Calculated properties

A (100) film of BaPt₂Ga₂ (~9 Å thick) was studied in HSE06 hybrid DFT, where its WF equals 3.36 eV.
Within r2SCAN meta-GGA, a (11-20) film of ordered Mg₀.₂₅Cd₀.₅Hg₀.₂₅Te (~9 Å thick) is found to have an E_vac − E_CBM of 3.77 eV.
Ti₂CrRh [P4/mmm] was studied in PET-OMat-S (machine-learned potential), where its formation energy from the elements equals -0.46 eV per atom.
Within r2SCAN meta-GGA, the (100) surface of AgIBr2 [C2/m] (14.7 Å film) is found to have an E_vac − E_CBM of 5.14 eV.
Si_As (site 1 of 2) in CaAsSe₃ [P1] (site fraction 1/6) was studied in r2SCAN meta-GGA (remark: doubtful: it includes the strain energy of another functional's geometry), where its ΔE_sub equals 0.34 eV.
Ga_Si (site 4 of 5) in MoSi₅C₆ [P3m1] (site fraction 1/20) was studied in GFN1-xTB (tight binding), where its density of states within about 0.4 eV of the Fermi energy equals 0.206 states/eV per atom.
Within PBEsol+DMFT, FeCoZn [I4mm] is found to have a calculated bandgap energy of 0.00 eV.
Neutral V_Si in Ta₄CoSi [P4/mcc] (supercell of 24 atoms) was studied in r2SCAN meta-GGA, where its mean outward NN displacement Δr around the defect equals -0.030 angstrom and its maximum host-atom displacement equals 0.035 angstrom.